We ran r²SCAN + Landauer transport on the Σ15 (5-12)[11-2] symmetric tilt grain boundary in fluorite CoSi2 (remark: this method missed its lab check on pure metals' clean boundaries; a lower structure may exist) and found that its RA is 1.84 fΩ m², its average electron reflection coefficient is 59.5 % and its Landauer G/A is 0.3239 ×10¹⁵ S/m².